Simulation summary

- non-crystalline InGaZnO4, O atom (of a hydroxyl; neighbours Ga at 1.89 Å (which has 4 O), Zn at 2.01 Å (5 O); H at 0.971 Å; 0.97 Å from the defect) at interstitial H (charge +1; as a hydroxyl; nearest metals Zn at 2.2 Å, Ga at 2.4 Å, In at 2.7 Å, Ga at 2.8 Å and In at 2.9 Å): r²SCAN (remark: not checked against measurements; a learned potential made the glass; without the cell's charged background, about 0.2 eV higher per unit of positive charge; with the core hole its sign may differ) initial-state O 1s binding-energy shift (relative to its element's mean in the defect-free film) 0.68 eV, initial-state O 1s binding-energy shift (relative to the same atom without the defect) 1.21 eV